Calculated properties

DFT-r2SCAN gives HoPtSi [Pnma] a nearest neighbours (Pt–Si) of 2.49 Å and a nearest neighbours (Ho–Si) of 2.95 Å.